Computed values

Crystal	Symmetry	Functional	Cell volume per atom [Å^3/atom]
ZrReSi	P-62m	PBEsol	16